Calculated properties

| compound | case | method | result |
|---|---|---|---|
| ligand-exchange pathway from TiCl4 + Zn(C2H5)2 to Ti(C2H5)Cl3 + Zn(C2H5)Cl in the gas phase | - | ωB97X-D3(BJ) | Ti–Cl bond distance (reacting bond, first reactant) 2.16 Å; Mayer bond order of the reacting Ti-Cl bond in the first reactant 1.20; Ti Hirshfeld charge (first reactant) 0.42 e; length of the zinc–carbon bond that reacts in the second reactant 1.96 Å; Mayer bond order of the second reactant's reacting zinc–carbon bond 0.97; Zn Hirshfeld charge (reactant 2) 0.48 e |
| the gas-phase ligand exchange TiBr4 + BCl3 → TiBr3Cl + BBrCl2 | - | ωB97X-D3(BJ) | d(Ti–Cl) of the new bond in the first product 2.15 Å; Ti-Cl Mayer BO (bond formed, product 1) 1.23; first product's Hirshfeld charge on titanium 0.33 e; distance between the newly bonded B and Br atoms in the second product 1.90 Å; Mayer bond order between the newly bonded B and Br atoms in the second product 1.34; Hirshfeld charge at the B center of the second product 0.14 e |
| gaseous TiCl3(NEt2)⁻ | doublet, anion of: trichloro(diethylamido)titanium | ωB97X-D3(BJ) | central atom–ligand distance d(Ti–Cl) 2.320 Å; Ti–N interatomic distance 1.897 Å; smallest chlorine–titanium–chlorine angle 110 deg; maximum Cl–Ti–Cl valence angle 115 deg; Cl-Ti-N bond angle (min.) 104 deg; maximum Cl–Ti–N valence angle 109 deg |
| intermediate of the gas-phase ligand exchange TiCpCl3 + BH3 → TiHCpCl2 + BH2Cl | spin multiplicity 1, containing both the breaking and the forming bonds | ωB97X-D3(BJ) | Ti-Cl bond length (bond that breaks during the reaction) 2.40 Å; Ti-Cl MBO (bond broken on reaction) 0.66; B-H bond length (bond that breaks during the reaction) 1.26 Å; B-H MBO (bond broken on reaction) 0.58; Ti–H separation for the bond created by the reaction 1.87 Å; MBO(Ti–H) for the bond formed during the reaction 0.36 |
| gas-phase reaction TiCl4 + HI → TiCl3I + HCl | - | ωB97X-D3(BJ) | Ti–Cl bond distance (reacting bond, first reactant) 2.16 Å; Mayer bond order of the reacting Ti-Cl bond in the first reactant 1.20; Ti Hirshfeld charge (first reactant) 0.42 e; length of the hydrogen–iodine bond that reacts in the second reactant 1.61 Å; Mayer bond order of the second reactant's reacting hydrogen–iodine bond 0.99 |
| gaseous TiCl4(NMe3) | - | PBE0-D3(BJ) | d(Ti-Cl), centre to ligand 2.207 Å; d(Ti-N), centre to ligand 2.405 Å; IAO charge on the central Ti 1.21 e; net atomic charge of the central titanium atom by Bader partitioning 2.10 e |
| gaseous TiCl3Br⁻ | doublet, anion of: bromotrichlorotitanium | ωB97X-D3(BJ) | central atom–ligand distance d(Ti–Cl) 2.275 Å; Ti–Br interatomic distance 2.436 Å; Br-Ti-Cl bond angle (min.) 106 deg; maximum Br–Ti–Cl valence angle 111 deg; smallest chlorine–titanium–chlorine angle 106 deg; maximum Cl–Ti–Cl valence angle 113 deg |
| the gas-phase abstraction TiCl4 + SiCl3 → TiCl3 + SiCl4 | - | ωB97X-D3(BJ) | Ti–Cl bond distance (reacting bond, first reactant) 2.16 Å; Mayer bond order of the reacting Ti-Cl bond in the first reactant 1.20; Ti Hirshfeld charge (first reactant) 0.42 e |
| the transition state of the gas-phase ligand exchange TiCl4 + Al(C2H5)3 → Ti(C2H5)Cl3 + Al(C2H5)2Cl | singlet path, step 1 of 2 | ωB97X-D3(BJ) | Ti-Cl bond length (bond that breaks during the reaction) 2.22 Å; Ti-Cl MBO (bond broken on reaction) 0.99; Al-C bond length (bond that breaks during the reaction) 1.98 Å; Al-C MBO (bond broken on reaction) 0.97; Ti–C separation for the bond created by the reaction 3.23 Å; MBO(Ti–C) for the bond formed during the reaction 0.08 |
| gas-phase ligand-exchange intermediate (reactants Ti(CH3)Cl3 + BH3, products TiH(CH3)Cl2 + BH2Cl) | spin multiplicity 1, containing both the breaking and the forming bonds | ωB97X-D3(BJ) | Ti-Cl bond length (bond that breaks during the reaction) 2.46 Å; Ti-Cl MBO (bond broken on reaction) 0.49; B-H bond length (bond that breaks during the reaction) 1.24 Å; B-H MBO (bond broken on reaction) 0.72; Ti–H separation for the bond created by the reaction 2.01 Å; MBO(Ti–H) for the bond formed during the reaction 0.24 |
| gaseous TiCl(NH2)3 | name: triamidochlorotitanium | ωB97X-D3(BJ) | Ti–Cl interatomic distance 2.238 Å; central atom–ligand distance d(Ti–N) 1.871 Å; angle subtended at Ti by Cl and N 112 deg; bond angle ∠(N–Ti–N) 107 deg |
| gaseous TiCl(NH2)3⁻ | doublet, anion of: triamidochlorotitanium | ωB97X-D3(BJ) | Ti–Cl interatomic distance 2.388 Å; shortest Ti–N bond length (central atom to ligand) 1.968 Å; max. central atom-ligand distance d(Ti-N) 1.980 Å; Cl-Ti-N bond angle (min.) 106 deg; maximum Cl–Ti–N valence angle 115 deg; smallest nitrogen–titanium–nitrogen angle 107 deg |